At the optB88-vdW//rev-vdW-DF2 level, the elementary step CH2C* → CH2* + C* on CoSi(100) with mixed Co/Si termination (remark: the same calculation in rev-vdW-DF2 missed its lab check) shows a reaction barrier measured from the adsorbed reactant of 1.90 eV. At the LAK ΔSCF on r²SCAN geometries level, the nearest metal to an H on metal at interstitial H (charge -1) in amorphous indium gallium oxide with an atomic In:Ga ratio of 1:1 (remark: not checked against measurements; a learned potential made the glass; without the cell's charged background, about 0.2 eV higher per unit of positive charge; some sites include a lasting rearrangement of the glass; most sites probably have a lower form) shows a minimum In 3d core-level binding-energy shift over 6 In sites (relative to the In mean in the defect-free film) of -0.80 eV and a highest In 3d core-level shift among 6 In sites, relative to the mean In 3d binding energy of the defect-free film of 0.15 eV. According to r²SCAN+rVV10, a short-circuited Pt(001)/KNbO3(001)/Pt(001) capacitor with a tetragonal P4mm film (17 cation planes thick, ending in NbO2, fcc Pt strained to fit the film, abrupt single-domain model, planes counted from the interface that the polarization points away from) (remark: not checked against measurements) has a cation–anion polar displacement along the film normal in cation plane 1 of 0.01 angstrom, a cation–anion polar displacement along the film normal in cation plane 2 of 0.11 angstrom, a cation–anion polar displacement along the film normal in cation plane 3 of 0.13 angstrom, a cation–anion polar displacement along the film normal in cation plane 4 of 0.08 angstrom, a cation–anion polar displacement along the film normal in cation plane 5 of 0.13 angstrom and a cation–anion polar displacement along the film normal in cation plane 6 of 0.08 angstrom. At the PBEsol ΔSCF on r²SCAN+rVV10 geometries level, an N atom (bonded to 2 C and Sn, and to Ga of the surface) of intact adsorbed Sn(NMe2)4 on pristine surface of amorphous InGaZnO4 (coverage 0.86 per nm²) (remark: not checked against measurements; one small patch, and a learned potential made the glass) shows a XPS chemical shift of N 1s relative to nitrogen bonded to 2 C and Sn in gaseous tetrakis(dimethylamino)tin of 0.83 eV. According to transition-state theory on HSE06-D3(BJ)//r²SCAN+rVV10, the reaction O-H* + Ru(EtCp)(dmpd) → O-Ru(EtCp)* + Hdmpd (Ru(EtCp)(dmpd) = (2,4-dimethylpentadienyl)(ethylcyclopentadienyl)ruthenium) at a full inhibitor layer of butylphosphonic acid (bound by BuPO3H2 + OH* → PC4H10O3* + H2O; 3.4 per nm²), less one molecule per cell, on a-SiO2 with a surface OH coverage of 4.1 per nm² (1.45 nm² cell, gas at 10 Pa) (remark: not checked against measurements; an unconfirmed saddle; one patch of a glass that a learned potential made; the slab has a lower form; with estimated vibrations) has a log10 of the forward rate constant from the adsorbed state (s⁻¹) at 250 °C of -4.8. According to HSE06 ΔSCF on r²SCAN geometries, an As atom occupying an In lattice site (AsIn) in zinc-blende indium monophosphide (F-43m) (charge +2, atom: In with 4 P at 2.54 to 2.65 Å, 4.2 Å from the defect) (remark: such values missed their lab check, which had only other elements; one k-point can split like atoms by about 0.3 eV) has an In 3d binding energy shift with respect to the pristine bulk of 0.57 eV. According to PBEsol on r²SCAN geometries, a Na atom occupying an Al lattice site (NaAl) in CuAl2 (copper dialuminide) (I4/mcm) (rich limits set by the pure elements or spontaneous vacancies, ignoring other compounds) (remark: not checked against measurements) has a heat of solution of bulk sodium at the Cu-rich limit of 0.94 eV and a heat of solution of bulk sodium at the Al-rich limit of 1.20 eV. At the r²SCAN+rVV10 level, a top Cu atom (originally bonded to 4 Cl) carrying 2 CH3 (the surface has 2 Cl fewer) on CuCl2(001) (1.67 nm² cell) (remark: a lower magnetic state may exist; a state may be metastable; an electron also moves, which the equation doesn't show; its electronic state is in doubt) shows a q_Bader(Cu) of 0.77 e, a Σq_Bader over the ligands of -0.16 e, an outward displacement Δz of the copper atom of 0.48 angstrom, a shortest bond distance from the Cu atom to the surface of 2.31 angstrom and a CN of Cu to the surface (remaining bonds, excluding ligands) of 2. According to GGA-PBEsol, Cu3Au-type NaPb3 has a unit-cell edge length a of 4.853 angstrom. Experimentally, it has a = 4.87 Å (L1_2). At the HISS + transition-state theory with a kT/h prefactor level, a dangling bond of N3≡Si• type near the Si3N4 interface with both polar faces of Al0.25Ga0.75N (1.0 Å into the amorphous Si3N4 from interface 2, the N face, (000-1), of Al0.25Ga0.75N against Si3N4, total charge 0, reaction: Si• + H2O → Si-OH + H) (remark: one path at one site in one model; the released atom ends up bonded, not free; not checked against measurements) shows a lg(k_f/s⁻¹), ZPE-corrected, at 125 °C of -1.7, a lg(k_f/s⁻¹), ZPE-corrected, at 400 °C of 4.5, a log10(k_reverse [s⁻¹]) at 125 °C, incl. ZPE of 2.3 and a log10(k_reverse [s⁻¹]) at 400 °C, incl. ZPE of 6.9. According to RPBE//rev-vdW-DF2, the reaction Co(C2H5)Cl* + H* → CoCl* + C2H6* on Co(0001) (remark: this method puts whole depositions too far uphill) has a surface reaction energy ΔE, each adsorbate in its own cell of -0.52 eV. According to PBEsol ΔSCF on HSE06 geometries, a Hf atom (bonded to 8 O at 2.02 to 2.52 Å; 2.3 Å from the defect's centre; 1.1 Å into the monoclinic HfO2 from the interface) at an O vacancy (charge +2; 1.8 Å into the monoclinic HfO2 from the interface) in a stack of monoclinic HfO2(001) on amorphous SiO2 (remark: atoms' shifts narrowly missed their lab check; one small model of the interface; atoms move off their sites; the frozen core made Hf's shifts 21% too large in test molecules) has a Hf 4f BE shift vs. the mean BE inside defect-free m-HfO2 of 1.44 eV, a Hf 4f core-level shift in the initial-state approximation, referenced to the average over interior sites of defect-free m-HfO2 of 1.40 eV and a core-hole screening contribution to the Hf 4f binding energy shift, referenced to the average over interior sites of defect-free m-HfO2 of 0.04 eV. According to scalar-relativistic r²SCAN, an isolated pair of neutral Ba and Bi atoms (lowest electronic state found, spin-unrestricted) has an expectation value of the total spin-squared operator S² at r = 0.4 Å of 0.75, an expectation value of the total spin-squared operator S² at r = 0.45 Å of 0.75, an expectation value of the total spin-squared operator S² at r = 0.5 Å of 0.75, an expectation value of the total spin-squared operator S² at r = 0.6 Å of 0.75, an expectation value of the total spin-squared operator S² at r = 0.7 Å of 1.77 and an expectation value of the total spin-squared operator S² at r = 0.8 Å of 0.83. According to r²SCAN+rVV10, Be-Si co-doped wurtzite GaN with 25% Be and 25% Si on the cation sites (stress-free, one quasi-random Ga24Be12Si12N48 cell) has a mean Z*_⊥(N), perpendicular to c of -2.55 e and an average cc component of the Born effective charge tensor of N of -2.67 e. According to ωB97M-V//r²SCAN+rVV10, the reaction InH2* + F* → In vacancy + InH2F(g) at a top In atom (originally bonded to 6 F) on InF3(01-12) (1.17 nm² cell) (remark: not checked against measurements; a state may be metastable) has an E_des of the etch product of 3.16 eV. According to DD-r²SCAN, a substitutional technetium impurity at the gallium site in monoclinic Ga2O3 (on the Ga site with 6 O neighbours at a mean 2.00 Å, net spin 3 μB at charge +1 and 2 μB at charge 0) (remark: the host also self-traps holes; such values missed their lab check) has a vertical PL energy, valence band hole captured by the defect at q = 0 of 3.38 eV and a vertical optical transition energy for hole ionization at q = +1 of 5.18 eV.